According to r2SCAN, Si: the Si(001) surface with 2 B, 1 P and 2 H added, and 2 Si removed, structure dfd3c9 has an energy from the start of -0.37 eV.